RPBE at r2SCAN's lattice predicts that the (O_{i}–Pt_{Si}) defect complex in Si (silicon) (charge +1, Cs symmetry, local vibrational mode: the highest of 2, an asymmetric Si-O-Si stretch) has a harmonic vibrational frequency (64-site supercell, single k-point) of 1075 cm-1.
PBEsol at r2SCAN's lattice gives the (N_{O}–B_{Si}) defect complex in α-quartz silica (charge +1, C1 symmetry, local vibrational mode: the 2nd highest of 3) (remark: its lab check passed, but had no case like this; may lie within the host's longitudinal optical band) a harmonic wavenumber of 1275 cm-1.